Computed values

Cd3 Cl1 I2 Sb1 (Pm)
functional: HSE12s
remark: without LO-TO splitting
top optical phonon: 196 cm-1

Se2 Sn1 Zn1 (R3m), at 1 GPa
functional: rVV10
volume: 27.5 Å³/atom

Ca2 Cu1 N1 Rh1 (P4/mmm)
functional: PET-OMat-S (machine-learned potential)
shear modulus (Hill average): 40.98 GPa
Young's modulus (Hill average): 103.9 GPa
elastic constant C11: 120.7 GPa
elastic constant C12: 19.25 GPa
elastic constant C13: 38.22 GPa
elastic constant C33: 307.6 GPa

full-Heusler MnRh2Ti, on the lattice of MnRh2Ga
functional: SevenNet-0 (machine-learned potential)
remark: without LO-TO splitting
top optical phonon: 192 cm-1

Al1 Hf2 Rh6 Sc3 (Immm), -1.2% biaxial strain in the (010) plane
functional: PBEsol
density of states within about 0.4 eV of the Fermi level: 0.614 states/eV per atom
energy relative to the unstrained cell: 1.734 meV/atom
mean in-plane stress, positive in tension: -0.721 GPa

Sr2Sc2O2S3 (C2/m)
functional: DD-r2SCANH+SOC
computed band gap: 3.61 eV

Al2GaP3 (P3m1)
functional: r²SCAN
computed smallest direct gap: 2.537 eV

Cd3N2 (P-3m1)
functional: HSE06
remark: without LO-TO splitting
top optical phonon: 340 cm-1

Cr1 Ir3 Mn3 V1 (P-6m2), -2% uniaxial strain along [11-20]
functional: r²SCAN
volume: 12.3 Å³/atom

S2 Se1 (C2)
functional: MACE-MPA-0+D3(BJ) (machine-learned potential)
remark: doubtful: it relaxed to a cell whose proportions differ from the given one's by over 8%
volume: 27.2 Å³/atom

Al5 In1 N6 (P31m)
functional: r²SCAN
highest zone-centre vibration of the computed cell: 775.0 cm⁻¹

Ga1 Ru2 V1 (P4/mmm)
functional: HSE06
elastic constant C13: 175.0 GPa
elastic constant C33: 462.7 GPa
elastic constant C44: 146.4 GPa
Poisson's ratio (Hill average): 0.277
longitudinal speed of sound in a polycrystal: 6.694 km/s
transverse speed of sound in a polycrystal: 3.716 km/s